Computed values

O-terminated TiN(111) (1 ML of O on the sites of the next N layer, with H on one third of the O atoms), surface Ti atom (bonded to 3 O and H, and to Cl of the adsorbate; 0.6 Å above the adsorbate-free surface's top heavy atom) beside intact adsorbed TaCl5, surface concentration Γ = 1.08 nm⁻² / RPBE ΔSCF on r2SCAN+rVV10 geometries (remark: its lab check passed, but had no case like this; an idealized termination; a bond of the surface opens) / Ti 2p3/2 core-level shift with respect to the substrate line: 1.03 eV
bare Ru(0001) surface, N atom (bonded to 2 C and Mo) of intact adsorbed Mo(NtBu)2(NMe2)2, surface concentration Γ = 0.63 nm⁻² / PBEsol ΔSCF on r2SCAN+rVV10 geometries (remark: its lab check passed, but had no case like this; partly dissociated, with a bond stretched by over 18%) / binding energy of the N 1s photoemission line (zero at the Fermi level, calibrated using one measured line): 397.95 eV
the gas-phase protolysis MoF6 + HN(CH3)2 → Mo(N(CH3)2)F5 + HF / ωB97M-V//ωB97X-D3(BJ) (remark: this method missed its lab check on transition metals' reaction enthalpies) / reaction free energy ΔG at 100 °C and 1 bar: -11.1 kJ mol⁻¹ / reaction free energy ΔG at 200 °C and 1 bar: -10.2 kJ mol⁻¹ / reaction free energy ΔG at 300 °C and 1 bar: -9.4 kJ mol⁻¹ / reaction free energy ΔG at 400 °C and 1 bar: -8.6 kJ mol⁻¹
C diffusion in bulk W / RPBE (remark: the same calculation in r2SCAN missed its lab check) / ΔE<sub>m</sub>, C interstitial: 1.48 eV